First-principles data

With LDA, we obtain for InH2Cl (P6/mmm) an electronic DOS in a window of about ±0.2 eV centered on the Fermi energy of 0.155 states/eV per atom and a mean Fermi speed of 9.945 10⁵ m/s.
With r2SCAN, we obtain for Mo3Si (Fm-3m) (on the lattice of Fe3Si) an electronic DOS in a window of about ±0.2 eV centered on the Fermi energy of 0.470 states/eV per atom and a mean Fermi speed of 6.338 10⁵ m/s.
Calculations on BaNi2As2 (C2/m) (-1% biaxial strain in the (001) plane) with LDA yield an electronic DOS in a window of about ±0.2 eV centered on the Fermi energy of 0.734 states/eV per atom.
Calculations on TaNbC2 (P4/mmm) with PBE (remark: doubtful) yield an electronic DOS in a window of about ±0.2 eV centered on the Fermi energy of 0.345 states/eV per atom.
Calculations on Co3Ir (Pmm2) with revPBE yield an electronic DOS in a window of about ±0.2 eV centered on the Fermi energy of 1.082 states/eV per atom, a spin polarization near the Fermi level of -21.86 % and a highest spin magnetic moment among all atomic sites of 1.845 Bohr magnetons.
Calculations on VNbTe5 (Amm2) with PBE yield an electronic DOS in a window of about ±0.2 eV centered on the Fermi energy of 0.522 states/eV per atom, a spin polarization near the Fermi level of 34.40 % and a highest spin magnetic moment among all atomic sites of 1.878 Bohr magnetons.
With PBEsol, we obtain for PtBi2 (P31m) (-3% biaxial strain in the (0001) plane) (remark: doubtful) an electronic DOS in a window of about ±0.2 eV centered on the Fermi energy of 0.338 states/eV per atom and an E_strain of 17.35 meV/atom.
With r2SCAN, we obtain for Hg2PCl (R3m) an electronic DOS in a window of about ±0.2 eV centered on the Fermi energy of 0.138 states/eV per atom.